{"compound": "wurtzite Ga0.75Sc0.25N containing 8.33 at.% lanthanum relative to total cations", "system": "cell relaxed to zero stress, single Ga32Sc12La4N48 SQS, lowest-energy polarization inversion path found with no imposed uniformity, 48 f.u.", "method": "DFT (LDA)", "remark": "not checked against measurements", "polarization reversal barrier [meV per formula unit]": 74.0}
{"compound": "cation–anion codoped Pca2₁ HfO2 (Al on 3.12% of cation sites, F on 1.56% of anion sites)", "system": "stress-free, one Hf31AlO63F SQS, homogeneous ferroelectric reversal along the tetragonal-mediated path", "method": "DFT (LDA)", "remark": "not checked against measurements; the tetragonal structure is distorted", "polarization reversal barrier [meV per formula unit]": 74.0, "ΔE between final and initial polarization states, E_final − E_initial, with dopants kept on their original sites [meV per formula unit]": 7.1, "c-axis spontaneous polarization, half the polarization change on switching [μC cm⁻²]": 54.7}
{"compound": "wurtzite AlN with Sc on 16.7% of the cation sites", "system": "(0001) film at -1% biaxial strain, one quasi-random Al40Sc8N48 cell, lowest unconstrained path found for polarization reversal in 48 formula units", "method": "HSE06 on r²SCAN+rVV10 geometries", "remark": "not checked against measurements", "polarization reversal barrier [meV per formula unit]": 78.8}
{"compound": "wurtzite AlN containing 33.3 at.% scandium relative to total cations", "system": "(0001) film under +1% biaxial strain, one quasirandom Al32Sc16N48 supercell, lowest of the unconstrained polarization-reversal paths found, 48 f.u. reversed", "method": "r²SCAN+rVV10", "remark": "not checked against measurements", "polarization reversal barrier [meV per formula unit]": 55.3}
{"compound": "polar o-Hf0.5Zr0.5O2 co-doped on the cation sublattice with Lu (12.5%) and Nb (12.5%)", "system": "stress-free, one SQS (Hf12Zr12Lu4Nb4O64), homogeneous switching, polar layers become spacers and spacers become polar", "method": "r²SCAN+rVV10", "remark": "not checked against measurements; another path to the same state is lower", "polarization reversal barrier [meV per formula unit]": 77.8}
{"compound": "Pca2₁ HfO2 with 6.25% Ce on the cation sites", "system": "cell relaxed to zero stress, single Hf30Ce2O64 SQS, lowest-energy polarization inversion path found with no imposed uniformity, 32 f.u.", "method": "DFT-PBEsol", "remark": "not checked against measurements", "polarization reversal barrier [meV per formula unit]": 56.6}
{"compound": "polar orthorhombic (Pca21) HfO2 with Zr on 50% of the cation sites, with the dopants filling adjacent cation planes in turn, normal to the polar phase's c axis", "system": "stress-free, Hf16Zr16O64 cell, uniform polarization reversal with oxygen crossing the cation planes, through Pbcm", "method": "DFT (r2SCAN)", "remark": "not checked against measurements", "polarization reversal barrier [meV per formula unit]": 162.2, "ΔE between final and initial polarization states, E_final − E_initial, with dopants kept on their original sites [meV per formula unit]": 0.0, "c-axis spontaneous polarization, half the polarization change on switching [μC cm⁻²]": 68.5}
{"compound": "wurtzite Al0.67Sc0.33N with La on 2.08% of the cation sites", "system": "stress-free, one quasi-random Al31Sc16LaN48 cell, uniform polarization reversal through the layered hexagonal structure", "method": "r²SCAN+rVV10", "remark": "not checked against measurements", "polarization reversal barrier [meV per formula unit]": 107.5, "ΔE between final and initial polarization states, E_final − E_initial, with dopants kept on their original sites [meV per formula unit]": 12.0, "c-axis spontaneous polarization, half the polarization change on switching [μC cm⁻²]": 109.4}
{"compound": "polar o-HfO2 with 3.12% of the cations replaced by Co and 1.56% of the O sites left vacant as compensation", "system": "stress-free, one SQS (Hf31CoO63), homogeneous switching, polar layers become spacers and spacers become polar", "method": "r²SCAN+rVV10", "remark": "not checked against measurements; another path to the same state is lower", "polarization reversal barrier [meV per formula unit]": 102.8}
{"compound": "wurtzite GaN:Ge with 6.25% cation-site substitution and 2.08% of cation sites vacant for charge compensation", "system": "0 GPa, one Ga44Ge3N48 quasirandom supercell, spatially uniform +P to −P switching through P6_3/mmc", "method": "DFT-PBEsol", "remark": "not checked against measurements", "polarization reversal barrier [meV per formula unit]": 430.0, "ΔE between final and initial polarization states, E_final − E_initial, with dopants kept on their original sites [meV per formula unit]": -0.1, "c-axis spontaneous polarization, half the polarization change on switching [μC cm⁻²]": 134.3}
{"compound": "wurtzite Al0.83Sc0.17N containing 12.5 at.% lutetium relative to total cations", "system": "0 GPa, one Al34Sc8Lu6N48 quasirandom supercell, spatially uniform +P to −P switching through P6_3/mmc", "method": "DFT-PBEsol", "remark": "not checked against measurements", "polarization reversal barrier [meV per formula unit]": 91.1, "ΔE between final and initial polarization states, E_final − E_initial, with dopants kept on their original sites [meV per formula unit]": -0.5, "c-axis spontaneous polarization, half the polarization change on switching [μC cm⁻²]": 110.6}
{"compound": "polar orthorhombic (Pca21) Hf0.5Zr0.5O2 with La on 6.25% of the cation sites and F on 3.12% of the anion sites", "system": "stress-free, one quasi-random Hf15Zr15La2O62F2 cell, uniform polarization reversal through the tetragonal structure", "method": "DFT-PBEsol", "remark": "not checked against measurements", "polarization reversal barrier [meV per formula unit]": 47.5, "ΔE between final and initial polarization states, E_final − E_initial, with dopants kept on their original sites [meV per formula unit]": 12.6, "c-axis spontaneous polarization, half the polarization change on switching [μC cm⁻²]": 48.6}
{"compound": "wurtzite Ga0.75Sc0.25N containing 2.08 at.% lutetium relative to total cations", "system": "cell relaxed to zero stress, single Ga35Sc12LuN48 SQS, lowest-energy polarization inversion path found with no imposed uniformity, 48 f.u.", "method": "HSE06 on r²SCAN+rVV10 geometries", "remark": "not checked against measurements", "polarization reversal barrier [meV per formula unit]": 84.5}
{"compound": "Pca2₁ HfO2 with 6.25% Si on the cation sites", "system": "(111)-oriented film at -2% epitaxial strain, biaxial, one Hf30Si2O64 special quasirandom structure, uniform switching in which polar layers become spacers and vice versa", "method": "HSE06 on r²SCAN+rVV10 geometries", "remark": "not checked against measurements; may be too low, as this method's own top may lie elsewhere; another path to the same state is lower", "polarization reversal barrier [meV per formula unit]": 9.2}
{"compound": "polar o-Hf0.5Zr0.5O2 with 6.25% of the cations replaced by Dy and 1.56% of the O sites left vacant as compensation", "system": "zero stress, single Hf15Zr15Dy2O63 SQS, homogeneous polarization switching via Pbcm, O ions crossing the cation planes", "method": "DFT-PBEsol", "remark": "not checked against measurements", "polarization reversal barrier [meV per formula unit]": 147.2, "ΔE between final and initial polarization states, E_final − E_initial, with dopants kept on their original sites [meV per formula unit]": 3.4, "c-axis spontaneous polarization, half the polarization change on switching [μC cm⁻²]": 66.2}
{"compound": "wurtzite Ga0.75Sc0.25N with Gd on 16.7% of the cation sites", "system": "stress-free, one quasi-random Ga28Sc12Gd8N48 cell, lowest unconstrained path found for polarization reversal in 48 formula units", "method": "HSE06 on r²SCAN+rVV10 geometries", "remark": "not checked against measurements", "polarization reversal barrier [meV per formula unit]": 54.2}
{"compound": "wurtzite Al0.75Sc0.25N containing 8.33 at.% boron relative to total cations", "system": "cell relaxed to zero stress, single Al32Sc12B4N48 SQS, lowest-energy polarization inversion path found with no imposed uniformity, 48 f.u.", "method": "DFT (LDA)", "remark": "not checked against measurements", "polarization reversal barrier [meV per formula unit]": 40.3}
{"compound": "w-AlN", "system": "(0001) epitaxial film, biaxial strain of +1%, spatially uniform P reversal passing through hexagonal BN-like layers", "method": "DFT (LDA)", "remark": "not checked against measurements", "polarization reversal barrier [meV per formula unit]": 325.9}
{"compound": "wurtzite GaN containing 8.33 at.% gadolinium relative to total cations", "system": "(0001) epitaxial film, biaxial strain of -1%, alloy modelled by one Ga44Gd4N48 SQS, spatially uniform P reversal passing through hexagonal BN-like layers", "method": "DFT (r2SCAN)", "remark": "not checked against measurements", "polarization reversal barrier [meV per formula unit]": 542.6, "ΔE between final and initial polarization states, E_final − E_initial, with dopants kept on their original sites [meV per formula unit]": 0.5}
{"compound": "polar orthorhombic (Pca21) Hf0.5Zr0.5O2 with Y on 6.25% of the cation sites and compensating vacancies on 1.56% of the O sites", "system": "(001) film at -3% biaxial strain, one quasi-random Hf15Zr15Y2O63 cell, uniform polarization reversal with the polar and spacer layers swapping roles", "method": "DFT (LDA)", "remark": "not checked against measurements", "polarization reversal barrier [meV per formula unit]": 44.4, "ΔE between final and initial polarization states, E_final − E_initial, with dopants kept on their original sites [meV per formula unit]": 26.7, "c-axis spontaneous polarization, half the polarization change on switching [μC cm⁻²]": 57.8}
{"compound": "wurtzite GaN with Lu on 16.7% of the cation sites", "system": "stress-free, one quasi-random Ga40Lu8N48 cell, uniform polarization reversal through the layered hexagonal structure", "method": "DFT (LDA)", "remark": "not checked against measurements", "polarization reversal barrier [meV per formula unit]": 340.5, "ΔE between final and initial polarization states, E_final − E_initial, with dopants kept on their original sites [meV per formula unit]": 1.5, "c-axis spontaneous polarization, half the polarization change on switching [μC cm⁻²]": 125.6}
{"compound": "Pca2₁ Hf0.5Zr0.5O2 with 6.25% Ge on the cation sites", "system": "(111) film, -1% biaxial strain, Hf15Zr15Ge2O64 SQS cell, homogeneous polarization switching via Pbcm with O crossing the cation planes", "method": "DFT (LDA)", "remark": "not checked against measurements", "polarization reversal barrier [meV per formula unit]": 140.6, "ΔE between final and initial polarization states, E_final − E_initial, with dopants kept on their original sites [meV per formula unit]": -4.2, "c-axis spontaneous polarization, half the polarization change on switching [μC cm⁻²]": 74.1}
{"compound": "wurtzite Al0.75Sc0.25N with Ga on 8.33% of the cation sites", "system": "(0001) film at +3% biaxial strain, one quasi-random Al32Sc12Ga4N48 cell, uniform polarization reversal through the layered hexagonal structure", "method": "DFT (r2SCAN)", "remark": "not checked against measurements", "polarization reversal barrier [meV per formula unit]": 136.2, "ΔE between final and initial polarization states, E_final − E_initial, with dopants kept on their original sites [meV per formula unit]": 4.3}
{"compound": "wurtzite AlN with Ca on 16.7% of the cation sites and Hf on 16.7% of the cation sites", "system": "stress-free, one quasi-random Al32Ca8Hf8N48 cell, uniform polarization reversal through the layered hexagonal structure", "method": "HSE06 on r²SCAN+rVV10 geometries", "remark": "not checked against measurements", "polarization reversal barrier [meV per formula unit]": 161.2}